Simulation summary

Within PET-MAD-S 1.6 (machine-learned potential), Ta5ZrB6 [C2/m] (-1% equibiaxial strain in (001)) is found to have a V/N of 12.4 Å³ per atom. Within r2SCAN meta-GGA, RhLiCs2F6 [Fm-3m] (remark: doubtful) is found to have a hole eff. mass (directional harmonic avg.) of 9.153 m₀. Co2FeNi3 [P4/mmm] was studied in DFT-LDA, where its ΔE_f equals 0.00 eV per atom. Within BEEF-vdW, CoFe2Cr [I-4m2] (remark: doubtful) is found to have a total magnetic moment per atom of 0.84 Bohr magnetons per atom. C6H8Tl2O4 [P-1] was studied in DD-r2SCANH, where its calculated VBM–CBM gap equals 5.22 eV. Within DD-RSH-CAM, NbTlNa2O4 [I-42m] (under biaxial strain of +2% in the (110) plane, other dimensions fixed) is found to have a calculated lowest direct band-gap energy E_dir of 5.921 eV. Within r2SCAN meta-GGA, NiBa4 [Fdd2] is found to have a mean density of states in a window of roughly ±0.2 eV centred on E_F of 0.826 states/eV per atom. RbCdCl2Br [P4/mmm] (+1% uniaxial strain along [001]) was studied in DFT-LDA, where its calculated lowest direct band-gap energy E_dir equals 1.567 eV. Within optB88-vdW, LaAuO2 [Pnnm] is found to have a V/N of 17.2 Å³ per atom. TiVO3 [Pm-3m] was studied in PET-OMat-S (machine-learned potential) (remark: not the ground state), where its bulk elastic modulus equals 186 GPa. Within PET-OMAD-S (machine-learned potential), ordered Mg5N2Se0.5S1.5 [P1] is found to have a ΔE_f of -0.99 eV per atom. NbV2TiO8 [P2/m] (at 7.5 GPa) was studied in DFT-LDA, where its mean density of states in a window of roughly ±0.4 eV centred on E_F equals 0.558 states/eV per atom, its spin polarization near the Fermi level equals 71.81 % and its maximum local spin moment equals 1.089 μB.